Calculated properties

[r2SCAN] strontium rhodium boride Sr2Rh5B4 (Fmmm), spin-orbit: if heavy: α²F-weighted log-average phonon energy from r2SCAN, including any correction for SOC = 28.7 meV, clean-limit λL (r2SCAN, SOC-corrected where applicable) = 76 nm, ξ_clean (r²SCAN, incl. spin-orbit coupling correction, if any) = 50 nm, r2SCAN pairing gap variation over the Fermi surface, with spin-orbit correction if any = 101 %, electron–phonon coupling constant times mean square phonon energy (r2SCAN, including any spin–orbit correction) = 971 meV²
[r2SCAN] titanium sulfide Ti3S4 (P6_3/m), spin-orbit: if heavy: α²F-weighted log-average phonon energy from r2SCAN, including any correction for SOC = 25.6 meV, electron–phonon coupling constant times mean square phonon energy (r2SCAN, including any spin–orbit correction) = 188 meV²
[r2SCAN] Ag3GaAl5 (P3m1), spin-orbit: if heavy: α²F-weighted log-average phonon energy from r2SCAN, including any correction for SOC = 14.7 meV, clean-limit λL (r2SCAN, SOC-corrected where applicable) = 34 nm, ξ_clean (r²SCAN, incl. spin-orbit coupling correction, if any) = 1059 nm, r2SCAN pairing gap variation over the Fermi surface, with spin-orbit correction if any = 110 %, electron–phonon coupling constant times mean square phonon energy (r2SCAN, including any spin–orbit correction) = 213 meV²
[r2SCAN] titanium niobium nitride Ti3NbN4 (P6_3/mmc), spin-orbit: if heavy: α²F-weighted log-average phonon energy from r2SCAN, including any correction for SOC = 32.7 meV, clean-limit λL (r2SCAN, SOC-corrected where applicable) = 63 nm, ξ_clean (r²SCAN, incl. spin-orbit coupling correction, if any) = 15 nm, r2SCAN pairing gap variation over the Fermi surface, with spin-orbit correction if any = 43 %, electron–phonon coupling constant times mean square phonon energy (r2SCAN, including any spin–orbit correction) = 1484 meV²
[r2SCAN] zirconium niobium nitride Zr4NbN2 (I4/mmm), spin-orbit: if heavy: α²F-weighted log-average phonon energy from r2SCAN, including any correction for SOC = 10.3 meV, clean-limit λL (r2SCAN, SOC-corrected where applicable) = 64 nm, ξ_clean (r²SCAN, incl. spin-orbit coupling correction, if any) = 19 nm, r2SCAN pairing gap variation over the Fermi surface, with spin-orbit correction if any = 51 %, electron–phonon coupling constant times mean square phonon energy (r2SCAN, including any spin–orbit correction) = 462 meV²
[r2SCAN] Sc8CO7 (Fm-3m), spin-orbit: if heavy: α²F-weighted log-average phonon energy from r2SCAN, including any correction for SOC = 34.7 meV, clean-limit λL (r2SCAN, SOC-corrected where applicable) = 55 nm, ξ_clean (r²SCAN, incl. spin-orbit coupling correction, if any) = 73 nm, r2SCAN pairing gap variation over the Fermi surface, with spin-orbit correction if any = 42 %, electron–phonon coupling constant times mean square phonon energy (r2SCAN, including any spin–orbit correction) = 889 meV², μ₀H_c(0 K) = 64 mT
[r2SCAN] yttrium zirconium nitride YZr2N3 (P-3m1), spin-orbit: if heavy: α²F-weighted log-average phonon energy from r2SCAN, including any correction for SOC = 29.4 meV, clean-limit λL (r2SCAN, SOC-corrected where applicable) = 47 nm, ξ_clean (r²SCAN, incl. spin-orbit coupling correction, if any) = 70 nm, r2SCAN pairing gap variation over the Fermi surface, with spin-orbit correction if any = 52 %, electron–phonon coupling constant times mean square phonon energy (r2SCAN, including any spin–orbit correction) = 1011 meV²
[r2SCAN] yttrium aluminum oxide Y6Al2O (Fm-3m), spin-orbit: if heavy: α²F-weighted log-average phonon energy from r2SCAN, including any correction for SOC = 14.4 meV, clean-limit λL (r2SCAN, SOC-corrected where applicable) = 77 nm, ξ_clean (r²SCAN, incl. spin-orbit coupling correction, if any) = 176 nm, r2SCAN pairing gap variation over the Fermi surface, with spin-orbit correction if any = 50 %, electron–phonon coupling constant times mean square phonon energy (r2SCAN, including any spin–orbit correction) = 210 meV²
[r2SCAN] fluorite-type CoSi2 (Fm-3m), spin-orbit: if heavy: α²F-weighted log-average phonon energy from r2SCAN, including any correction for SOC = 27.4 meV, clean-limit λL (r2SCAN, SOC-corrected where applicable) = 36 nm, ξ_clean (r²SCAN, incl. spin-orbit coupling correction, if any) = 1999 nm, electron–phonon coupling constant times mean square phonon energy (r2SCAN, including any spin–orbit correction) = 438 meV²
[r2SCAN] vanadium molybdenum carbide V3Mo3C5 (Cm), spin-orbit: if heavy: α²F-weighted log-average phonon energy from r2SCAN, including any correction for SOC = 30.7 meV, clean-limit λL (r2SCAN, SOC-corrected where applicable) = 77 nm, ξ_clean (r²SCAN, incl. spin-orbit coupling correction, if any) = 122 nm, r2SCAN pairing gap variation over the Fermi surface, with spin-orbit correction if any = 50 %, electron–phonon coupling constant times mean square phonon energy (r2SCAN, including any spin–orbit correction) = 890 meV²
[r2SCAN] ScZr2 (R-3m), spin-orbit: if heavy: α²F-weighted log-average phonon energy from r2SCAN, including any correction for SOC = 13.7 meV, clean-limit λL (r2SCAN, SOC-corrected where applicable) = 78 nm, ξ_clean (r²SCAN, incl. spin-orbit coupling correction, if any) = 25 nm, r2SCAN pairing gap variation over the Fermi surface, with spin-orbit correction if any = 59 %, electron–phonon coupling constant times mean square phonon energy (r2SCAN, including any spin–orbit correction) = 226 meV²
[r2SCAN] Ti3ON (R-3), spin-orbit: if heavy: α²F-weighted log-average phonon energy from r2SCAN, including any correction for SOC = 31.2 meV, clean-limit λL (r2SCAN, SOC-corrected where applicable) = 85 nm, ξ_clean (r²SCAN, incl. spin-orbit coupling correction, if any) = 27 nm, r2SCAN pairing gap variation over the Fermi surface, with spin-orbit correction if any = 15 %, electron–phonon coupling constant times mean square phonon energy (r2SCAN, including any spin–orbit correction) = 940 meV²
[r2SCAN] La2InH (P4/nmm), spin-orbit: if heavy: α²F-weighted log-average phonon energy from r2SCAN, including any correction for SOC = 9.1 meV, electron–phonon coupling constant times mean square phonon energy (r2SCAN, including any spin–orbit correction) = 174 meV²
[r2SCAN] barium oxide Ba5O4 (Immm), spin-orbit: if heavy: α²F-weighted log-average phonon energy from r2SCAN, including any correction for SOC = 12.6 meV, London magnetic penetration depth of the defect-free crystal = 92 nm, ξ_clean (r²SCAN, incl. spin-orbit coupling correction, if any) = 1862 nm, electron–phonon coupling constant times mean square phonon energy (r2SCAN, including any spin–orbit correction) = 133 meV²
[r2SCAN] intermetallic CuBe (R-3m), spin-orbit: if heavy: α²F-weighted log-average phonon energy from r2SCAN, including any correction for SOC = 29.2 meV, clean-limit λL (r2SCAN, SOC-corrected where applicable) = 35 nm, ξ_clean (r²SCAN, incl. spin-orbit coupling correction, if any) = 1529 nm, electron–phonon coupling constant times mean square phonon energy (r2SCAN, including any spin–orbit correction) = 641 meV²
[r2SCAN] V6CoGa (Pm-3), spin-orbit: if heavy: α²F-weighted log-average phonon energy from r2SCAN, including any correction for SOC = 23.4 meV, clean-limit λL (r2SCAN, SOC-corrected where applicable) = 95 nm, ξ0 (clean limit) = 5 nm, r2SCAN pairing gap variation over the Fermi surface, with spin-orbit correction if any = 25 %, electron–phonon coupling constant times mean square phonon energy (r2SCAN, including any spin–orbit correction) = 741 meV²
[r2SCAN] calcium carbide CaC6 (P6_3/mmc), spin-orbit: if heavy: α²F-weighted log-average phonon energy from r2SCAN, including any correction for SOC = 32.2 meV, clean-limit λL (r2SCAN, SOC-corrected where applicable) = 45 nm, ξ_clean (r²SCAN, incl. spin-orbit coupling correction, if any) = 43 nm, r2SCAN pairing gap variation over the Fermi surface, with spin-orbit correction if any = 58 %, electron–phonon coupling constant times mean square phonon energy (r2SCAN, including any spin–orbit correction) = 4684 meV², clean-limit depairing current density = 115 MA/cm²
[r2SCAN] Y4Se3S (P4/mmm), spin-orbit: if heavy: α²F-weighted log-average phonon energy from r2SCAN, including any correction for SOC = 10.6 meV, clean-limit λL (r2SCAN, SOC-corrected where applicable) = 45 nm, ξ_clean (r²SCAN, incl. spin-orbit coupling correction, if any) = 90 nm, r2SCAN pairing gap variation over the Fermi surface, with spin-orbit correction if any = 65 %, electron–phonon coupling constant times mean square phonon energy (r2SCAN, including any spin–orbit correction) = 161 meV²
[r2SCAN] Mo2Ti2CN3 (P6_3/mmc), spin-orbit: if heavy: α²F-weighted log-average phonon energy from r2SCAN, including any correction for SOC = 35.7 meV, clean-limit λL (r2SCAN, SOC-corrected where applicable) = 63 nm, ξ_clean (r²SCAN, incl. spin-orbit coupling correction, if any) = 290 nm, r2SCAN pairing gap variation over the Fermi surface, with spin-orbit correction if any = 151 %, electron–phonon coupling constant times mean square phonon energy (r2SCAN, including any spin–orbit correction) = 846 meV²
[r2SCAN] intermetallic Sc2Tc3Ni (R-3m), spin-orbit: if heavy: α²F-weighted log-average phonon energy from r2SCAN, including any correction for SOC = 18.5 meV, London magnetic penetration depth of the defect-free crystal = 46 nm, ξ_clean (r²SCAN, incl. spin-orbit coupling correction, if any) = 199 nm, r2SCAN pairing gap variation over the Fermi surface, with spin-orbit correction if any = 77 %, electron–phonon coupling constant times mean square phonon energy (r2SCAN, including any spin–orbit correction) = 232 meV²
[r2SCAN] zirconium niobium selenide Zr2NbSe (P4/nmm), spin-orbit: if heavy: α²F-weighted log-average phonon energy from r2SCAN, including any correction for SOC = 13.1 meV, clean-limit λL (r2SCAN, SOC-corrected where applicable) = 71 nm, ξ_clean (r²SCAN, incl. spin-orbit coupling correction, if any) = 56 nm, r2SCAN pairing gap variation over the Fermi surface, with spin-orbit correction if any = 49 %, electron–phonon coupling constant times mean square phonon energy (r2SCAN, including any spin–orbit correction) = 178 meV²
[r2SCAN] niobium technetium silicide NbTcSi (P-62m), spin-orbit: if heavy: α²F-weighted log-average phonon energy from r2SCAN, including any correction for SOC = 20.6 meV, clean-limit λL (r2SCAN, SOC-corrected where applicable) = 98 nm, ξ_clean (r²SCAN, incl. spin-orbit coupling correction, if any) = 11 nm, r2SCAN pairing gap variation over the Fermi surface, with spin-orbit correction if any = 46 %, electron–phonon coupling constant times mean square phonon energy (r2SCAN, including any spin–orbit correction) = 516 meV²
[r2SCAN] intermetallic CuBe2 (I4/mmm), spin-orbit: if heavy: α²F-weighted log-average phonon energy from r2SCAN, including any correction for SOC = 36.4 meV, electron–phonon coupling constant times mean square phonon energy (r2SCAN, including any spin–orbit correction) = 659 meV²